Computed values

r2SCAN gives a Ga atom (bonded to 4 O; 3.45 Å from the defect) at an O vacancy holding two H (charge 0; as two H on metals; the missing O was bonded to 2 In and 1 Zn; nearest metals In at 2.0 Å, Zn at 2.1 Å, In at 2.1 Å, Zn at 3.6 Å and Zn at 3.6 Å) in a-InGaZnO₄ (low density, 5.53 g/cc) (remark: not checked against measurements; a learned potential made the glass; with the core hole its sign may differ) an initial-state Ga 1s binding-energy shift (relative to its element's mean in the defect-free film) of -0.06 eV and an initial-state Ga 1s binding-energy shift (relative to the same atom without the defect) of 0.12 eV.